Simulation summary

Ga1 Mn3 N1 (space group Pm-3m), iron incorporated on the gallium sublattice (FeGa), on 1 of 7 sublattice sites; r2SCAN; average DOS within approximately ±0.4 eV of the Fermi level 0.648 states/eV per atom; spin polarization around the Fermi energy -26.35 %; M_tot per cell 62.64 Bohr magnetons; largest single-site spin moment (m_max) 2.946 Bohr magnetons
Cl6 Cs2 Os1 (space group Fm-3m); LDA (remark: doubtful: it includes the strain energy of another functional's geometry); ΔE_f -1.4 eV/atom
Al1 B1 N2 (space group P-4m2); LAK; calculated band gap 3.6 eV
Co1 Ir1 Pt2 Si2 (space group P-4m2); r2SCAN; average DOS within approximately ±0.4 eV of the Fermi level 0.690 states/eV per atom; E_mix (ref. CoPtSi and IrPtSi, both P4/nmm) -3.716 meV/atom
Ba1 Br2 H1 (space group P2/m), neutral hydrogen monovacancy (VH), periodic cell with 32 atoms; PBEsol+D3(BJ); M_tot per cell 1 Bohr magnetons; largest single-site spin moment (m_max) 0.883 Bohr magnetons
CaRhF6 (space group R-3), La substituting for Ca, 1 in 4; r2SCAN; M_tot per cell 3 Bohr magnetons; largest single-site spin moment (m_max) 0.580 Bohr magnetons
RhTaO4 (space group P2/c), Ir substituting for Rh, 1 in 4; HSE06; calculated largest E_g near the Fermi energy 1.996 eV; calculated energy gap between occupied and unoccupied states 1.996 eV
Ni6 P4 Sc1 (space group P-6m2), neutral nickel monovacancy (VNi) (4-fold site), periodic cell with 33 atoms; LDA; average DOS within approximately ±0.4 eV of the Fermi level 0.553 states/eV per atom